Computed values

crystal & space group & system & method & remark & E$_{vac}$ − E$_{CBM}$ [eV] & expt. \\
\hline
NbNO(100) slab & #109 & film thickness 7.8 Å & SCAN & - & 4.83 & - \\
chalcopyrite AgAlSe2 & I-42d & (110) surface, 8.5 Å film & GGA-PBEsol & - & 4.15 & - \\
alpha-LiAlO2 & R-3m & (11-20) surface, 5.7 Å film & GGA-PBEsol & - & 2.54 & - \\
MgZnO$_{2}$(010) slab & #26 & film thickness 16.8 Å & GGA-PBEsol & - & 3.55 & - \\
monoclinic ZrO$_{2}$(001) slab & - & film thickness 5.2 Å & GGA-PBE & - & 3.21 & ZrO2 (phase not stated): electron affinity 2.07 eV \\
alpha-SnO & P4/nmm & sheet, 4 layers & PBE+D3(BJ) & - & 3.92 & SnO (P4/nmm): electron affinity 3.8 eV (printed film about 4 nm thick, UPS) \\
PtS$_{2}$ & #164 & 2D sheet, layer count 2 & PBE+D3(BJ) & - & 4.71 & - \\
chalcopyrite MgSnAs$_{2}$(110) slab & - & film thickness 4.3 Å & r²SCAN & - & 4.12 & - \\
GaAlSb$_{2}$(11-20) slab & #156 & film thickness 8.8 Å & PBE0@PBE & - & 3.45 & - \\
WSSe & R3m & sheet, 2 layers & PBE+D3(BJ) & doubtful & 3.27 & - \\
rhombohedral In$_{2}$O$_{3}$(0001) slab & - & film thickness 4.9 Å & TPSS & - & 4.12 & In2O3 (Ia-3): electron affinity 4.45 eV \\
GeSiO$_{4}$(010) slab & #14 & film thickness 4.3 Å & GGA-PBEsol & - & 5.48 & - \\